Computed values

1. SrCa2TeSe2 (space group Cm): mBEEF (remark: doubtful: it includes the strain energy of another functional's geometry) mixing energy relative to SrCa2Te3 and SrCa2Se3 in the P-3m1 structure 25.38 meV atom⁻¹
2. Sr2Ca4TeSe5 (space group C2/m): mBEEF (remark: doubtful: it includes the strain energy of another functional's geometry) mixing energy relative to SrCa2Te3 and SrCa2Se3 in the P-3m1 structure 11.74 meV atom⁻¹